| formula | system | method | remark | result |
|---|---|---|---|---|
| interstitial O in amorphous In-Ga-Zn-O with an In:Ga:Zn atomic ratio of 1:3:2 | Fermi level at the conduction band minimum, against ½O2 | HSE06 (relaxed in HSE06) | a learned potential made the glass; not checked against measurements, and a related check on crystals missed | std. dev. of formation energy over sites, q = -1 0.27 eV; std. dev. of formation energy over sites, q = -2 0.40 eV |
| Cl_O defect in a-In-Ga-Zn-O with a cation ratio of In:Ga:Zn = 1:4:1 | Fermi level at the conduction band minimum, against ½Cl2 and ½O2 | HSE | a learned potential made the glass; not checked against measurements; some of its traps are shallow in r2SCAN, and may ionise in a larger cell | std. dev. of formation energy over sites, q = -1 0.19 eV |